According to r²SCAN, Cu substituting for Ru at the coincidence interface of RuAl(110) with Ti(0001) (most stable site, one solute atom per 1.26 nm², matched at 10:18 surface cells, rotated by 5.3°, Ti strained by -2.2% and -4.2%) (remark: an idealized interface, with no sites tried inside the Ti) has a closest Cu-Al separation at the solute atom of 2.53 Å, a closest Cu-Ru separation at the solute atom of 2.86 Å, a QTAIM charge of the Cu solute of -0.78 e and a site volume of the Cu solute from Voronoi tessellation of 13.6 Å³. According to CCSD(T)//ωB97X-D3(BJ), the gas-phase ion-pair formation e⁻ + AlCl3(py) → AlCl3⁻ + pyridine⁺ + e⁻ (py: pyridine) (remark: not checked against measurements) has a minimum energy thermochemically required for the reaction at 0 K of 9.63 eV. At the rev-vdW-DF2 level, the band of the skeletal bend at Si bonded to two C, N and O (mixed with the antisymmetric Hf-O stretch of O bonded to two Hf and Si; the higher in wavenumber of 2 such; one mode per cell) at the reacting site after the step SiMe2(NMe2)2 → SiMe2(NMe2)* + NMe2* on pristine m-HfO2(-111) surface (lateral cell size 1.3 nm²) (remark: such values missed their lab check in r2SCAN+rVV10; the product may have lower forms; less sure, as it couples to atoms that were held) shows a harmonic frequency of 473 1/cm. According to PBEsol ΔSCF on r²SCAN+rVV10 geometries, a Ti atom (in F3Ti; bonded to 3 F, and to 2 O of the surface) of the adsorbed product of the step O-H* + TiF4 → O-TiF3* + HF on anatase TiO2(001) hydroxylated to 4.7 terminal OH groups/nm² (surface coverage 0.78 nm⁻²) (remark: its lab check passed, but had no case like this; the real surface's full reconstruction is left out; the product may have lower forms; less sure, as electrons probably drifted into a level that the hole pulls down; less sure for a transition metal in a compound) has an EB(Ti 2p3/2) − EB(substrate Ti 2p3/2) of 0.64 eV. At the r²SCAN+rVV10 level, the reaction F(g) → F(surface) on Ir(100) surface carrying 27.2 adsorbed fluorine atoms per nm², with no termination before adsorption (lateral cell area of 1.18 nm²) (remark: this method missed its lab check; a rebuilt layer, which a real surface needn't reach) shows an integral reaction energy at this coverage, averaged from zero coverage of -3.17 eV. According to HSE06 on r²SCAN geometries, substitutionally Hf-doped Zn2SnO4 (P4122) (6.25% of Zn sites, 1.5×10²¹ cm⁻³) (ordered array of neutral impurities, 6 nearest-neighbor O, pure host's r2SCAN lattice, local symmetry 2, spin-orbit coupling neglected) (remark: not checked against measurements; another form is close in energy, and other methods may prefer it) has a penetration of the Fermi level into the conduction band of 1.974 eV. At the r²SCAN level, a Ga atom (bonded to 5 O; 2.87 Å from the defect) at interstitial H (charge +1; as a hydroxyl; nearest metals Ga at 2.5 Å, In at 2.6 Å, Ga at 2.7 Å, In at 2.9 Å and Ga at 2.9 Å) in amorphous indium gallium zinc oxide with an atomic ratio of In:Ga:Zn = 2:3:1 (remark: not checked against measurements; a learned potential made the glass; without the cell's charged background, about 0.2 eV higher per unit of positive charge; with the core hole its sign may differ) shows an initial-state Ga 1s core-level binding energy shift relative to the Ga average in the defect-free film of 0.37 eV and an initial-state Ga 1s core-level shift (CLS) from the same atom's binding energy in the pristine structure of 0.14 eV. According to r²SCAN, the 13 non-hydroxyl O atoms (those within 4 Å of the defect) at interstitial H (charge +1; as a hydroxyl; nearest metals Ga at 2.4 Å, In at 2.6 Å, In at 2.7 Å, In at 2.8 Å and In at 3.1 Å) in amorphous In-Ga mixed oxide with a molar In-to-Ga ratio of 3:1 (remark: not checked against measurements; a learned potential made the glass; without the cell's charged background, about 0.2 eV higher per unit of positive charge) has a mean initial-state O 1s core-level shift (CLS) in binding energy vs. the same atoms without the defect of 0.14 eV. According to RPBE//rev-vdW-DF2, the reaction Ru(acac)3(g) → Ru(s) + 9/2 C2H4(g) + 6 CO(g) + 3/2 H2(g) (acac: acetylacetonate) (remark: this method missed its lab check, putting depositions too far uphill) has a reaction energy (electronic) of 7.26 eV, a reaction free energy at 200 °C with each gas at 1 bar of -2.01 eV, a reaction free energy at 300 °C with each gas at 1 bar of -3.71 eV and a reaction free energy at 400 °C with each gas at 1 bar of -5.39 eV. At the r²SCAN+rVV10 level, a Cl atom (bonded to Mo; Cl-Mo 2.32 Å) of intact adsorbed MoO2Cl2 on GaN(10-10) slab with each top Ga terminated by a single NH2 and each top N by a single H (surface coverage 1.01 nm⁻²) shows a vertical distance above the highest heavy atom of the adsorbate-free surface of 3.0 Å. According to r²SCAN, BAs in F-43m (in compression along [111], other stresses relaxed) has a strain energy at 0.8% compressive strain of 0.9 meV atom⁻¹, a strain energy at 2% compressive strain of 6.0 meV atom⁻¹, a strain energy at 4% compressive strain of 24.9 meV atom⁻¹, a strain energy at 6% compressive strain of 57.8 meV atom⁻¹, a strain energy at 8% compressive strain of 105.7 meV atom⁻¹ and a strain energy at 10% compressive strain of 169.6 meV atom⁻¹. According to HSE06+rVV10 on r²SCAN+rVV10 geometries, one Zn atom on suspended single-layer 1T-HfS2 with a closest-spaced pair of V_S, one per face (remark: not checked against measurements) has an out-of-plane migration barrier through the layer, starting at the deepest site of 1.12 eV. At the PBE0-D3(BJ)//ωB97X-D3(BJ) level, the bimolecular oxidative-addition reaction between RhH(PF3)3(g) and HCl(g) producing RhH2Cl(PF3)3(g) (remark: the same calculation in ωB97M-V missed its lab check on transition metals' reaction enthalpies) shows a ΔH of reaction at 298 K of -60.5 kJ mol⁻¹. According to HSE06, the complex formed by a substitutional Li impurity at the Al site and a substitutional Ge impurity at the Al site in wurtzite AlN (charge +1, spin 1, about C1 symmetry, nucleus: Al with 4 N at 1.87 to 1.90 Å, 4.62 Å from the atom with the most spin) (remark: the ground state is unsure; the isotropic part lacks core polarization) has a smallest-magnitude principal value of the ²⁷Al hyperfine tensor of -12.0 MHz, a principal ²⁷Al hyperfine coupling of second-largest magnitude of -13.4 MHz and a principal ²⁷Al hyperfine coupling of largest magnitude of -13.7 MHz. At the optB88-vdW//rev-vdW-DF2 level, COOH on CH2CHCH2-precovered Mo(321) (2.7 CH2CHCH2/nm²) (simulation cell of 1.11 nm² in the surface plane) (remark: the same calculation in rev-vdW-DF2 missed its lab check on clean surfaces) shows a ΔEf (vs. H2O(g), CH4(g), H2(g)) of 0.39 eV and an adsorption energy relative to that on the clean surface (positive = destabilized) of 0.07 eV. At the optB88-vdW//rev-vdW-DF2 level, CH3CCH2N(CH3)CH3* dissociation to N(CH3)2* + CH3CCH2* on Ni2Al3(10-11)-Al (remark: not checked against measurements) shows an energy of reaction with all species adsorbed separately of -0.62 eV.